DFT results

Pd2YSi2 (space group No. 139) was studied in r2SCAN+SOC, where its mean density of states in a window of roughly ±0.2 eV centred on EF equals 0.463 states/eV per atom.
Within HSE06, an AlNiSc2(110) slab (space group No. 123) (4.5 Å thick film) is found to have a mean density of states in a window of roughly ±0.2 eV centred on EF of 0.934 states/eV per atom.
a PdRhIr(10-10) slab (space group No. 164) (9.4 Å thick film) was studied in HSE03, where its mean density of states in a window of roughly ±0.2 eV centred on EF equals 1.022 states/eV per atom.
Within r2SCAN, a SnNiPdTi(110) slab (space group No. 216) (4.4 Å thick film) is found to have a mean density of states in a window of roughly ±0.2 eV centred on EF of 0.880 states/eV per atom.
Within r2SCAN, a (110)-oriented film of In5AgMg4 (approximately 9 Å thick, with Ga on the outermost In sites) is found to have a mean density of states in a window of roughly ±0.2 eV centred on EF of 0.448 states/eV per atom.
The (11-20) surface of NiAgCu2 (space group R3m) (7.9 Å film) was studied in PBEsol, where its mean density of states in a window of roughly ±0.2 eV centred on EF equals 0.624 states/eV per atom, its electron spin polarization in an energy window around EF equals -30.25 % and its largest atomic spin magnetic moment equals 0.485 μB.
a Sc5SiS4(110) slab (space group No. 87) (5.8 Å thick film) was studied in MS-B86bl, where its mean density of states in a window of roughly ±0.2 eV centred on EF equals 0.428 states/eV per atom.
A (110)-oriented film of Pd2Nb (approximately 9 Å thick, with Ti on the outermost Nb sites) was studied in HSE12s, where its mean density of states in a window of roughly ±0.2 eV centred on EF equals 0.441 states/eV per atom.
an In5ZnRh2(001) slab (space group No. 84) (10.7 Å thick film) was studied in vdW-DF3-opt2, where its mean density of states in a window of roughly ±0.2 eV centred on EF equals 0.503 states/eV per atom.
The (10-10) surface of ScOsGe (space group P-62m) (6.0 Å film) was studied in r2SCAN+SOC, where its mean density of states in a window of roughly ±0.2 eV centred on EF equals 0.787 states/eV per atom.
Within HISS, a (110) film of Ir5CoAl4 (about 8 Å thick) is found to have a mean density of states in a window of roughly ±0.2 eV centred on EF of 0.262 states/eV per atom, an electron spin polarization in an energy window around EF of 12.58 % and a largest atomic spin magnetic moment of 2.572 μB.
Within r2SCAN, a (001) film of SrPd5Bi2 (about 12 Å thick (on the ordered crystal's own axes), with Pb for the outermost Bi) is found to have a mean density of states in a window of roughly ±0.2 eV centred on EF of 0.718 states/eV per atom.
CuZrSi2 (space group No. 129) was studied in r2SCAN, where its mean density of states in a window of roughly ±0.2 eV centred on EF equals 0.407 states/eV per atom.
Within PBEsol, the (010) surface of NbRu3Ni2Al4 (space group Amm2) (8.4 Å film) is found to have a mean density of states in a window of roughly ±0.2 eV centred on EF of 0.530 states/eV per atom.
Within HSE06, the (110) surface of WMo2Cr (space group P4mm) (6.5 Å film) is found to have a mean density of states in a window of roughly ±0.2 eV centred on EF of 0.561 states/eV per atom.
Within HSE06, an Al3TaTi2(010) slab (space group No. 65) (11.9 Å thick film) is found to have a mean density of states in a window of roughly ±0.2 eV centred on EF of 0.500 states/eV per atom.
Within optB88-vdW, the (110) surface of Au6InSn3 (space group Cmc21) (13.9 Å film) is found to have a mean density of states in a window of roughly ±0.2 eV centred on EF of 0.362 states/eV per atom.
An isolated sheet of Co2Te2ClBr (space group No. 25) (1 ML) was studied in PBEsol+SOC, where its mean density of states in a window of roughly ±0.2 eV centred on EF equals 0.571 states/eV per atom and its largest atomic spin magnetic moment equals 0.004 μB.
V5Si (space group No. 65) was studied in optB88-vdW, where its mean density of states in a window of roughly ±0.2 eV centred on EF equals 0.993 states/eV per atom.
Within PBEsol, Hf2Ti2C3N (space group R-3m) is found to have a mean density of states in a window of roughly ±0.2 eV centred on EF of 0.241 states/eV per atom.
an Al2Ga3Y(10-10) slab (space group No. 164) (11.7 Å thick film) was studied in PBEsol, where its mean density of states in a window of roughly ±0.2 eV centred on EF equals 0.409 states/eV per atom.
Within r2SCAN+SOC, the (010) surface of Pd5Te (space group Cmmm) (11.5 Å film) is found to have a mean density of states in a window of roughly ±0.2 eV centred on EF of 0.617 states/eV per atom.
The (100) surface of Zr6PdIn (space group I4/mmm) (8.8 Å film) was studied in WC, where its mean density of states in a window of roughly ±0.2 eV centred on EF equals 1.228 states/eV per atom.
Within HSE06, the (110) surface of Ta3Ru2Al (space group P4/mmm) (4.2 Å film) is found to have a mean density of states in a window of roughly ±0.2 eV centred on EF of 0.770 states/eV per atom.
Within HSE06, an InLa2Ge(010) slab (space group No. 38) (9.2 Å thick film) is found to have a mean density of states in a window of roughly ±0.2 eV centred on EF of 0.811 states/eV per atom.
Within HSE06, the (110) surface of Ta8Au (space group I4/mmm) (13.6 Å film) is found to have a mean density of states in a window of roughly ±0.2 eV centred on EF of 0.783 states/eV per atom.
Ta4WMo5 (space group P4/mmm) was studied in WC, where its mean density of states in a window of roughly ±0.2 eV centred on EF equals 0.543 states/eV per atom.
Within optB86b-vdW, PtSn4-type Sn4Ir (remark: doubtful) is found to have a mean density of states in a window of roughly ±0.2 eV centred on EF of 0.391 states/eV per atom.
an InRh2Np2(100) slab (space group No. 127) (3.7 Å thick film) was studied in LDA, where its mean density of states in a window of roughly ±0.2 eV centred on EF equals 3.893 states/eV per atom and its electron spin polarization in an energy window around EF equals 85.20 %.
Within r2SCAN, an Al3Cu3Ni2(10-10) slab (space group No. 189) (11.2 Å thick film) is found to have a mean density of states in a window of roughly ±0.2 eV centred on EF of 0.482 states/eV per atom.
a CuIrHfSc(110) slab (space group No. 216) (4.5 Å thick film) was studied in r2SCAN, where its mean density of states in a window of roughly ±0.2 eV centred on EF equals 0.904 states/eV per atom.
Within HSE06, a MoNb2Ge6(001) slab (space group No. 21) (20.1 Å thick film) is found to have a mean density of states in a window of roughly ±0.2 eV centred on EF of 0.416 states/eV per atom.